1. titanium cobalt iridium germanide Ti2CoIrGe2 (Pmc2_1, no. 26): DFT (r2SCAN) density 9.450 g/cm³, mean distance to the nearest neighbour 2.466 Å, lattice constant a 3.836 Å, lattice constant b 7.200 Å, lattice constant c 6.263 Å, mean distance from Ir to its 12 nearest neighbours 2.724 Å